First-principles data

compound  system  theory  remark  quadrupole coupling C_Q of ¹⁷O [MHz]  field-gradient asymmetry η
amorphous InGaZnO<sub>4</sub> with a low mass density of 5.53 g cm⁻³  O atom (bonded to 1 Ga and 3 Zn; 2.66 Å from the defect) at an O vacancy (charge +2; the missing O was bonded to 2 Ga and 3 Zn; nearest metals Zn at 2.1 Å, Ga at 2.2 Å, Zn at 2.4 Å, Zn at 2.4 Å and Ga at 2.8 Å)  r2SCAN  such values missed their lab check; a learned potential made the glass; includes a lasting rearrangement of the glass  -2.68  0.52